DFT results

crystal  theory  electron barrier from the first layer into the second layer [eV]  hole barrier from the first layer into the second layer [eV]  calculated band gap of the first layer [eV]  calculated band gap of the second layer [eV]
In0.25Ga0.75As0.25Sb0.75/AlxGa1−xSb (x = 0.4375) interface on a (001) InAs substrate  HSE06 + SOC  0.657  0.110  0.347  1.11
In0.3125Ga0.6875As0.75Sb0.25/AlAs0.5Sb0.5 on InP(001)  HSE06 + SOC  0.748  0.324  0.495  1.57
Si1−xGex (x = 0.25)/Si0.5Ge0.4375Sn0.0625 interface on a (001) Si0.75Ge0.25 substrate  HSE06 + SOC  0.0884  -0.390  1.02  0.719
InxGa1−xAs (x = 0.5625)/InxAl1−xAs (x = 0.125) interface on a (001) InP substrate  HSE06 + SOC  0.724  0.354  0.601  1.68
InxGa1−xAs (x = 0.4375)/AlAs1−xSbx (x = 0.375) interface on a (001) In0.875Al0.125As substrate  HSE06 + SOC  0.863  0.168  0.304  1.34
In0.6875Ga0.3125As/GaAs0.625Sb0.375 on In0.625Al0.375As(001)  HSE06 + SOC  0.425  -0.344  0.464  0.545
InxGa1−xAs (x = 0.3125)/Al0.625Ga0.375As0.25Sb0.75 interface on a (001) In0.375Al0.625As substrate  HSE06 + SOC  0.815  -0.439  0.719  1.09
In0.1875Al0.125Ga0.6875As/GaAs1−xSbx (x = 0.25) interface on a (001) GaAs substrate  HSE06 + SOC  0.0848  -0.373  1.23  0.941